DFT results

MACE-MPA-0 (machine-learned potential) run on Ca3S5O (Imm2) (remark: doubtful: the cell and its end members may not have kept one structure) finished: enthalpy of mixing ΔH_mix from the Immm end members CaO2 and CaS2 = -16.49 meV per atom